DFT results

Within DFT (LDA), the (001) surface of B20 NiSi (P213) (8.9 Å film) is found to have an average DOS within approximately ±0.2 eV of the Fermi level of 0.317 states/eV per atom. Within DFT-PBEsol, the IrScTi(001) surface (Pnma, #62) (slab thickness = 7.7 Å) is found to have an average DOS within approximately ±0.2 eV of the Fermi level of 1.161 states/eV per atom. the HfPd4Sc3(11-20) surface (R-3m, #166) (slab thickness = 11.6 Å) was studied in mTASK, where its average DOS within approximately ±0.2 eV of the Fermi level equals 0.606 states/eV per atom. the AlY8(110) surface (I4/mmm, #139) (slab thickness = 14.8 Å) was studied in SCAN+rVV10, where its average DOS within approximately ±0.2 eV of the Fermi level equals 1.648 states/eV per atom. The (110) surface of PdAl4Si (I41/amd) (6.3 Å film) was studied in DFT-HSE06, where its average DOS within approximately ±0.2 eV of the Fermi level equals 0.292 states/eV per atom. Within BLYP, a (010) film of Ru2CuAl3 (about 12 Å thick ({110} on the underlying cubic axes), with Ir for the outermost Ru) is found to have an average DOS within approximately ±0.2 eV of the Fermi level of 0.356 states/eV per atom. the Co2La6Pd(11-20) surface (P-31m, #162) (slab thickness = 10.4 Å) was studied in DFT-PBEsol, where its average DOS within approximately ±0.2 eV of the Fermi level equals 1.090 states/eV per atom. The (100) surface of Y2Al3Si2 (C2/m) (5.0 Å film) was studied in DFT-PBEsol (remark: doubtful), where its average DOS within approximately ±0.2 eV of the Fermi level equals 0.425 states/eV per atom. Within r2SCAN+SOC, the IrNb8(100) surface (I4/mmm, #139) (slab thickness = 19.4 Å) is found to have an average DOS within approximately ±0.2 eV of the Fermi level of 0.909 states/eV per atom. NbW2 (P-3m1, #164) was studied in DFT (LDA), where its average DOS within approximately ±0.2 eV of the Fermi level equals 0.442 states/eV per atom. Within DFT-r2SCAN, SiTaTi (P4/nmm, #129) is found to have an average DOS within approximately ±0.2 eV of the Fermi level of 0.535 states/eV per atom. The (101) surface of Ti5Rh4Pd (P4/mmm) (11.5 Å film) was studied in DFT-HSE06, where its average DOS within approximately ±0.2 eV of the Fermi level equals 0.532 states/eV per atom.